Simulation summary

Formula  System  Functional  Remark  Result
the reaction NH3* → NH2* + H* on Ru(10-15) precovered with 2.2 tmm per nm²  1.35 nm² cell, tmm: trimethylenemethane  harmonic transition-state theory on optB88-vdW//rev-vdW-DF2  the same calculation in rev-vdW-DF2 missed its lab check on clean surfaces' barriers; the layer rearranges into a lower form than its reference; the layer has a lower arrangement that the search missed; counts from the reactant's rearranged layer; the top may be too high, as its layer is in a higher form than the reactant's; the search may have missed a lower arrangement of the layer  200 °C forward rate constant, log10(k/s⁻¹) 4.8; 300 °C forward rate constant, log10(k/s⁻¹) 6.2; 400 °C forward rate constant, log10(k/s⁻¹) 7.2
reaction Hf(MeCp)(NH2)* + H* → Hf(NH2)* + MeCpH* on Hf/N-terminated HfN(100)  MeCpH: 1-methylcyclopentadiene  harmonic transition-state theory on rev-vdW-DF2  this method missed its lab check on barriers; only an estimate, as no saddle converged  log10 of the forward rate constant in s⁻¹ at 200 °C, per site at unit coverages -22.3; log10 of the forward rate constant in s⁻¹ at 300 °C, per site at unit coverages -16.0; log10 of the forward rate constant in s⁻¹ at 400 °C, per site at unit coverages -11.6; base-10 logarithm of the per-site reverse rate constant in s⁻¹ at 300 °C and unit coverages 2.9
the reaction HN(CH3)2* → N(CH3)2* + H* on Co/Si-terminated CoSi2(110)  -  harmonic transition-state theory on optB88-vdW//rev-vdW-DF2  the same calculation in rev-vdW-DF2 missed its lab check on barriers  200 °C forward rate constant, log10(k/s⁻¹) 4.1; 300 °C forward rate constant, log10(k/s⁻¹) 5.7; 400 °C forward rate constant, log10(k/s⁻¹) 6.9; base-10 logarithm of the per-site reverse rate constant in s⁻¹ at 300 °C and unit coverages 3.2; log10 of the fraction of gas-phase collisions with the surface that lead to reaction at 300 °C -1.0
bond scission in Mo(NH3)Br3* to give MoBr3* and NH3* on a β-Mo2N(001) slab terminated by Mo and N atoms  -  harmonic transition-state theory on optB88-vdW//rev-vdW-DF2  the same calculation in rev-vdW-DF2 missed its lab check on barriers; the barrier may be far too high, as the path may not begin at the reactant's lowest pose; a reactant or product has no intact minimum; further bonds break past the saddle  200 °C forward rate constant, log10(k/s⁻¹) 7.5; 300 °C forward rate constant, log10(k/s⁻¹) 8.5; 400 °C forward rate constant, log10(k/s⁻¹) 9.1
cyclo[C(CH2CH3)(SiCl2)CHCHCHCH]* dissociating to (EtCp)* + SiCl2* on the nickel/silicon-terminated NiSi(010) surface (axes b < a < c)  -  harmonic transition-state theory on r2SCAN+rVV10//rev-vdW-DF2  the same calculation in rev-vdW-DF2 missed its lab check on barriers  200 °C forward rate constant, log10(k/s⁻¹) 0.8; 300 °C forward rate constant, log10(k/s⁻¹) 3.0; 400 °C forward rate constant, log10(k/s⁻¹) 4.5; base-10 logarithm of the per-site reverse rate constant in s⁻¹ at 300 °C and unit coverages -2.0
cyclo[C(CH3)CHCCHCH]* → cyclo[C(CH2)CHCCHCH]* + H* on the Al-terminated D0_23-ZrAl3(110) surface  -  harmonic transition-state theory on r2SCAN+rVV10//rev-vdW-DF2  the same calculation in rev-vdW-DF2 missed its lab check on barriers  200 °C forward rate constant, log10(k/s⁻¹) 0.1; 300 °C forward rate constant, log10(k/s⁻¹) 2.2; 400 °C forward rate constant, log10(k/s⁻¹) 3.7; base-10 logarithm of the per-site reverse rate constant in s⁻¹ at 300 °C and unit coverages 4.5
reaction Al(acac)Cl2* → Al(acac)Cl* + Cl* on Al-terminated Ni2Al3(10-11)  acac: acetylacetonate  harmonic transition-state theory on optB88-vdW//rev-vdW-DF2  the same calculation in rev-vdW-DF2 missed its lab check on barriers  200 °C forward rate constant, log10(k/s⁻¹) 11.6; 300 °C forward rate constant, log10(k/s⁻¹) 11.8; 400 °C forward rate constant, log10(k/s⁻¹) 11.9; base-10 logarithm of the per-site reverse rate constant in s⁻¹ at 300 °C and unit coverages 8.9; log10 of the fraction of gas-phase collisions with the surface that lead to reaction at 300 °C 0.0
dissociation of adsorbed Si2H6 into adsorbed SiH3SiH2 and H on Co/Si-terminated CoSi(100) at a preadsorbed Si coverage of 13.7 nm⁻²  in-plane cell area 1.17 nm²  harmonic transition-state theory on RPBE//rev-vdW-DF2  the reactant is unbound in this method, so this means little  200 °C forward rate constant, log10(k/s⁻¹) 6.6; 300 °C forward rate constant, log10(k/s⁻¹) 7.5; 400 °C forward rate constant, log10(k/s⁻¹) 8.1
Si2H6* → 2SiH3* step on Si-terminated Mo3Si(110) + 5.9 I/nm²  in-plane cell area 1.35 nm²  harmonic transition-state theory on r2SCAN+rVV10//rev-vdW-DF2  the same calculation in rev-vdW-DF2 missed its lab check on clean surfaces' barriers; it may split as it lands; the layer rearranges into a higher form than its reference, and a lower one may exist  200 °C forward rate constant, log10(k/s⁻¹) -9.9; 300 °C forward rate constant, log10(k/s⁻¹) -6.3; 400 °C forward rate constant, log10(k/s⁻¹) -3.9
reaction CH4* → CH3* + H* on Si-terminated C54-TiSi2(111) precovered with 10.3 CH3 per nm²  in-plane cell area 1.36 nm²  harmonic transition-state theory on optB88-vdW//rev-vdW-DF2  the same calculation in rev-vdW-DF2 missed its lab check on clean surfaces' barriers; the surface itself rearranges; the layer rearranges into a lower form than its reference; the layer has a lower arrangement that the search missed; the barrier may be too high, as the path starts above the reactants' lowest state; counts from the reactant's rearranged layer; the top may be too high, as its layer is in a higher form than the reactant's; may include a further rebuilding of the surface  200 °C forward rate constant, log10(k/s⁻¹) -22.3; 300 °C forward rate constant, log10(k/s⁻¹) -16.8; 400 °C forward rate constant, log10(k/s⁻¹) -12.9
surface reaction CH3CH2I_ads → C2H5_ads + I_ads on Mo(110) with 2.7 × 10¹⁴ cm⁻² of preadsorbed CH2CHCH2  in-plane cell area 1.12 nm²  harmonic transition-state theory on rev-vdW-DF2  this method missed its lab check on clean surfaces' barriers  200 °C forward rate constant, log10(k/s⁻¹) 10.4; 300 °C forward rate constant, log10(k/s⁻¹) 10.8; 400 °C forward rate constant, log10(k/s⁻¹) 11.1; base-10 logarithm of the per-site reverse rate constant in s⁻¹ at 300 °C and unit coverages -6.0
surface reaction H2O_ads → OH_ads + H_ads on Ir(111) with 7.8 × 10¹⁴ cm⁻² of preadsorbed CO  in-plane cell area 1.03 nm²  harmonic transition-state theory on rev-vdW-DF2  this method missed its lab check on clean surfaces' barriers; the layer rearranges into a higher form than its reference, and a lower one may exist  200 °C forward rate constant, log10(k/s⁻¹) 4.8; 300 °C forward rate constant, log10(k/s⁻¹) 6.0; 400 °C forward rate constant, log10(k/s⁻¹) 7.0; base-10 logarithm of the per-site reverse rate constant in s⁻¹ at 300 °C and unit coverages 9.0; base-10 logarithm of the reaction probability per incident gas molecule at 300 °C, if not blocked by the layer -7.5
the reaction SiCl* → Cl* + Si* on Ru/Si-terminated CsCl-type RuSi(110) precovered with 14.4 Si per nm²  0.97 nm² cell  harmonic transition-state theory on optB88-vdW//rev-vdW-DF2  the same calculation in rev-vdW-DF2 missed its lab check on clean surfaces' barriers; the surface itself rearranges; an adsorbed state may be short-lived; the barrier may be too high, as the path starts above the reactants' lowest state; the saddle has no imaginary mode on a rigid slab  200 °C forward rate constant, log10(k/s⁻¹) 0.1; 300 °C forward rate constant, log10(k/s⁻¹) 2.4; 400 °C forward rate constant, log10(k/s⁻¹) 4.0; base-10 logarithm of the per-site reverse rate constant in s⁻¹ at 300 °C and unit coverages 1.8
decomposition of SiBrI* into SiBr* and I* over the Mo/Si-terminated (110) facet of MoSi2 in its tetragonal phase  -  harmonic transition-state theory on rev-vdW-DF2  this method missed its lab check on barriers; no saddle, as the path falls straight to the products  200 °C forward rate constant, log10(k/s⁻¹) 11.9; 300 °C forward rate constant, log10(k/s⁻¹) 12.0; 400 °C forward rate constant, log10(k/s⁻¹) 12.1; base-10 logarithm of the per-site reverse rate constant in s⁻¹ at 300 °C and unit coverages 11.1
1,3-CHD* → cyclo[CH2CHCHCHCHCH]* + H* on the Cu(111) surface  chd: 1,3-cyclohexadiene  harmonic transition-state theory on r2SCAN+rVV10//rev-vdW-DF2  the same calculation in rev-vdW-DF2 missed its lab check on barriers  200 °C forward rate constant, log10(k/s⁻¹) 8.2; 300 °C forward rate constant, log10(k/s⁻¹) 8.9; 400 °C forward rate constant, log10(k/s⁻¹) 9.4; base-10 logarithm of the per-site reverse rate constant in s⁻¹ at 300 °C and unit coverages 6.8; log10 of the fraction of gas-phase collisions with the surface that lead to reaction at 300 °C 0.0
Ta(CH3)2(NH)Cl(ads) → Ta(CH3)2Cl(ads) + NH(ads) on ε-TaN(10-11) (N termination)  -  harmonic transition-state theory on RPBE//rev-vdW-DF2  -  200 °C forward rate constant, log10(k/s⁻¹) 1.8; 300 °C forward rate constant, log10(k/s⁻¹) 3.7; 400 °C forward rate constant, log10(k/s⁻¹) 5.0; base-10 logarithm of the per-site reverse rate constant in s⁻¹ at 300 °C and unit coverages 6.6
decomposition COOH* → CO* + OH* on θ-CuAl2(101) with Al/Cu termination  -  harmonic transition-state theory on r2SCAN+rVV10//rev-vdW-DF2  the same calculation in rev-vdW-DF2 missed its lab check on barriers; the saddle is mainly another motion than the bond's breaking  200 °C forward rate constant, log10(k/s⁻¹) 4.7; 300 °C forward rate constant, log10(k/s⁻¹) 6.2; 400 °C forward rate constant, log10(k/s⁻¹) 7.3; base-10 logarithm of the per-site reverse rate constant in s⁻¹ at 300 °C and unit coverages 1.5
the reaction Rh(hfac)(CO)2* + H* → Rh(CO)2* + Hhfac* on Rh(111) precovered with 7.6 H per nm²  1.57 nm² cell, Hhfac: hexafluoroacetylacetone (enol), hfac: hexafluoroacetylacetonate  harmonic transition-state theory on r2SCAN+rVV10//rev-vdW-DF2  the same calculation in rev-vdW-DF2 missed its lab check on clean surfaces' barriers; the barrier may be too low, as DFT didn't follow the whole path; DFT didn't follow the whole path; the slab's lower magnetic state isn't used; may be too fast, as any rise to the separated fragments isn't counted  log10 of the forward rate constant in s⁻¹ at 200 °C, per site at unit coverages -0.3; log10 of the forward rate constant in s⁻¹ at 300 °C, per site at unit coverages 2.2; log10 of the forward rate constant in s⁻¹ at 400 °C, per site at unit coverages 3.9
the reaction Al(C2H5)2* → Al(C2H5)* + C2H5* on Al/Ru-terminated RuAl(110)  -  harmonic transition-state theory on RPBE//rev-vdW-DF2  -  200 °C forward rate constant, log10(k/s⁻¹) 12.0; 300 °C forward rate constant, log10(k/s⁻¹) 12.1; 400 °C forward rate constant, log10(k/s⁻¹) 12.1; base-10 logarithm of the per-site reverse rate constant in s⁻¹ at 300 °C and unit coverages 10.0
the reaction Si2H6* → 2 SiH3* on Si-terminated NiSi2(111) precovered with 9.5 Cl per nm²  1.15 nm² cell  harmonic transition-state theory on optB88-vdW//rev-vdW-DF2  the same calculation in rev-vdW-DF2 missed its lab check on clean surfaces' barriers; the surface itself rearranges; the layer rearranges into a higher form than its reference, and a lower one may exist; no saddle, and the path may rise further  200 °C forward rate constant, log10(k/s⁻¹) -23.4; 300 °C forward rate constant, log10(k/s⁻¹) -17.0; 400 °C forward rate constant, log10(k/s⁻¹) -12.5; base-10 logarithm of the per-site reverse rate constant in s⁻¹ at 300 °C and unit coverages -5.3; base-10 logarithm of the reaction probability per incident gas molecule at 300 °C, if not blocked by the layer -28.8
decomposition of chemisorbed or physisorbed CH3CH(CH3)O to surface-bound CH3C(CH3)O and H on Si/Ti-terminated Ti5Si3(0001)  -  harmonic transition-state theory on optB88-vdW//rev-vdW-DF2  the same calculation in rev-vdW-DF2 missed its lab check on barriers; the program warned about an electronic state; the barrier may be too low, as DFT didn't follow the whole path  200 °C forward rate constant, log10(k/s⁻¹) 2.1; 300 °C forward rate constant, log10(k/s⁻¹) 3.9; 400 °C forward rate constant, log10(k/s⁻¹) 5.2; base-10 logarithm of the per-site reverse rate constant in s⁻¹ at 300 °C and unit coverages -1.0
SiHCl3* ⟶ SiHCl2* + Cl* on a 20.2 nm⁻² Rh-precovered, Si-terminated RhSi(011) surface (MnP type, b < a < c)  in-plane cell area 1.58 nm²  harmonic transition-state theory on optB88-vdW//rev-vdW-DF2  the same calculation in rev-vdW-DF2 missed its lab check on clean surfaces' barriers; an adsorbed state may be short-lived; it may split as it lands; the saddle is mainly another motion than the bond's breaking  200 °C forward rate constant, log10(k/s⁻¹) 11.0; 300 °C forward rate constant, log10(k/s⁻¹) 11.2; 400 °C forward rate constant, log10(k/s⁻¹) 11.4
reaction Sc(N(CH3)2)3* → Sc(CH3NCH2)(N(CH3)2)2* + H* on Al/Sc-terminated Al3Sc(111) precovered with 5.4 C2H5 per nm²  in-plane cell area 2.03 nm²  harmonic transition-state theory on optB88-vdW//rev-vdW-DF2  the same calculation in rev-vdW-DF2 missed its lab check on clean surfaces' barriers; the barrier may be too high, as the path starts above the reactants' lowest state; may be too fast, as any rise to the separated fragments isn't counted  200 °C forward rate constant, log10(k/s⁻¹) 0.6; 300 °C forward rate constant, log10(k/s⁻¹) 2.6; 400 °C forward rate constant, log10(k/s⁻¹) 4.1; base-10 logarithm of the reaction probability per incident gas molecule at 300 °C, if not blocked by the layer -4.8
dissociation of adsorbed SiCl2N(CH3)2 into adsorbed N(CH3)2 and SiCl2 on the Si-terminated Mo5Si3(110) surface  -  harmonic transition-state theory on rev-vdW-DF2  this method missed its lab check on barriers  200 °C forward rate constant, log10(k/s⁻¹) 7.8; 300 °C forward rate constant, log10(k/s⁻¹) 8.9; 400 °C forward rate constant, log10(k/s⁻¹) 9.7; base-10 logarithm of the per-site reverse rate constant in s⁻¹ at 300 °C and unit coverages 3.3